DFT results

Q: What does DFT (PBEsol) give for a neutral N vacancy in rock-salt HfN (space group Fm-3m) (32-atom cell, N-rich) (remark: doubtful)?
A: The formation energy is 3.6 eV.

Q: What does SevenNet-l3i5+D3(BJ) (machine-learned potential) give for a neutral vacancy on the O sublattice (VO) (next to 3 Sn) in ordered Sn$_{0.75}$Si$_{0.25}$O$_2$ (space group Cmmm) (24-atom supercell, referenced to the pure elements)?
A: The formation energy is 4.4 eV.

Task: estimate the DFT (PBEsol) result for a neutral vacancy on the O sublattice (VO) (4-fold site) in ordered Zr$_{0.75}$Ti$_{0.25}$O$_2$ (space group I-42m) (24-atom supercell, referenced to the pure elements).
Answer: formation energy 5.7 eV

Task: estimate the DFT (PBE) result for a neutral P-on-Al antisite defect (PAl) (next to 4 As) in Al$_3$PAs$_2$ (space group I-4m2) (30-atom supercell, referenced to the pure elements) (remark: doubtful: it includes the strain energy of another functional's geometry).
Answer: formation energy 2.8 eV

Q: What does DFT-LDA give for a neutral Ga-on-Se antisite defect (GaSe) (site 5 of 6) in a sheet of GaIn$_5$Se$_6$ (36-atom supercell, referenced to the pure elements) (remark: doubtful: it includes the strain energy of another functional's geometry)?
A: The formation energy is 2.9 eV.

Task: estimate the DFT (PBE) result for a neutral vacancy on the Ag sublattice (VAg) in AlAg$_2$Li (space group Fm-3m) (32-atom supercell, referenced to the pure elements).
Answer: formation energy 0.9 eV

Task: estimate the DFT (PBE) result for a neutral Sr-on-W antisite defect (SrW) in WMgSrBaO$_6$ (space group F-43m) (40-atom supercell, referenced to the pure elements).
Answer: formation energy 10.9 eV

Task: estimate the MACE-MPA-0 (machine-learned potential) result for a neutral In-on-Ga antisite in In2GaAlN4 (space group Pm) (32-atom cell, from the pure elements).
Answer: formation energy 1.3 eV

Q: What does DFT (PBEsol) give for a neutral O vacancy in Ca3GeO (space group Imma) (30-atom cell, from the pure elements)?
A: The formation energy is 6.9 eV.

Task: estimate the MACE-MPA-0 (machine-learned potential) result for a neutral P-on-Sb antisite (next to 4 Al) in Al3InP2Sb2 (space group P1) (32-atom cell, from the pure elements).
Answer: formation energy -0.6 eV

Q: What does MACE-MPA-0 (machine-learned potential) give for a neutral vacancy on the Se sublattice (VSe) (site 5 of 6) in TaHfSe$_3$Te (space group Pm) (24-atom supercell, referenced to the pure elements) (remark: doubtful: it includes the strain energy of another functional's geometry)?
A: The formation energy is 2.6 eV.

Q: What does rSCAN give for a neutral Si-on-Ge antisite (site 2 of 5) in SiGe7 (space group Amm2) (32-atom cell, Si-rich) (remark: doubtful: it includes the strain energy of another functional's geometry)?
A: The formation energy is 0.1 eV.